Computed values

1. Ga2GeSe (#122): HSE06 calculated Eg^dir 1.199 eV
2. LaIrAl5 (#123): vdW-DF ΔEf -0.6 eV/atom
3. TaCoCuAl (#216): PBEsol V/N 13 Å3/atom
4. Ti3MoRu2 (P4/mmm): TM DOS within ~0.2 eV of EF 0.663 states/eV per atom
5. CaZnSSe (P-4m2): PET-OMat-S (machine-learned potential) shear modulus (VRH average) 8.50 GPa, VRH Young's modulus 24.01 GPa, elastic stiffness constant C11 70.59 GPa, elastic stiffness constant C12 23.51 GPa, elastic stiffness constant C13 39.76 GPa, elastic stiffness constant C33 67.36 GPa
6. Nb2Ru (#140): r²SCAN+SOC calculated band-gap energy 0.0 eV
7. Zn2STe (#156): HSE06 lowest zone-centre optic mode frequency (negative when imaginary) 30.22 cm⁻¹
8. CaPtAsN (#129): PET-OMat-S (machine-learned potential) lowest zone-centre optic mode frequency (negative when imaginary) -40.35 cm⁻¹
9. Sc2RhZn (#123): PET-MAD-S 1.6 (machine-learned potential) (remark: without LO-TO splitting) maximum zone-center phonon frequency (no LO-TO splitting) 270 cm⁻¹
10. TiPtNiZn (I-4m2), -1.5% uniaxial strain along [100]: vdW-DF-cx V/N 13 Å3/atom
11. Bi2VSbO8 (I-4): PBEsol V/N 13 Å3/atom
12. LiBaN (#62): PBEsol lowest zone-centre optic mode frequency (negative when imaginary) 30.77 cm⁻¹, lattice thermal conductivity at 300 K, averaged over x, y and z 2.605 W m⁻¹ K⁻¹, mean phonon thermal conductivity κph at 300 K, excluding phonon-isotope scattering 2.621 W m⁻¹ K⁻¹
13. NbMo2 (#65): PET-OMAD-S (machine-learned potential) lowest zone-centre optic mode frequency (negative when imaginary) 138.8 cm⁻¹
14. Cd2Hg3SSe4 (#160): MACE-MPA-0 (machine-learned potential) bulk modulus B 40 GPa
15. Mo3Co (Cmmm): AM05 DOS within ~0.2 eV of EF 0.744 states/eV per atom, average band velocity magnitude at EF 4.205 10⁵ m/s
16. PbZnSnS3 (#156): MACE-MPA-0 (machine-learned potential) (remark: doubtful: it relaxed to a cell whose proportions differ from the given one's by over 8%) V/N 25 Å3/atom